HSE06, with the vacuum from r2SCAN+rVV10 run on monoclinic VO(AsO4)·2H2O [Pc, #7], (0 1 0) facet finished: electron affinity by HSE06 at the most stable face = 5.34 eV
HSE06, with the vacuum from r2SCAN+rVV10 run on rhombohedral CuAlF6 [R-3, #148], (01-12) facet finished: electron affinity by HSE06 at the most stable face = 9.57 eV
HSE06, with the vacuum from r2SCAN+rVV10 run on orthorhombic Tl3LuInAlCl18 [P21212, #18], (0 0 1) facet finished: electron affinity by HSE06 at the most stable face = 6.76 eV
HSE06, with the vacuum from r2SCAN+rVV10 run on LiUO2(AsO4)·4H2O [P4/n], (001) surface finished: electron affinity by HSE06 at the most stable face = 3.90 eV
HSE06, with the vacuum from r2SCAN+rVV10 run on Ta2VO3(AsO4)3 [Cc], (10-1) surface finished: electron affinity by HSE06 at the most stable face = 6.42 eV
HSE06, with the vacuum from r2SCAN+rVV10 run on trigonal HgAs2O6 [P-31m, #162], (10-12) facet finished: electron affinity by HSE06 at the most stable face = 5.83 eV
HSE06, with the vacuum from r2SCAN+rVV10 run on monoclinic SbO(AsO4) [P21/c, #14], (1 1 0) facet finished: electron affinity by HSE06 at the most stable face = 5.37 eV
HSE06, with the vacuum from r2SCAN+rVV10 run on orthorhombic NiCr2O7 [Cmcm, #63], (0 1 0) facet finished: electron affinity by HSE06 at the most stable face = 6.02 eV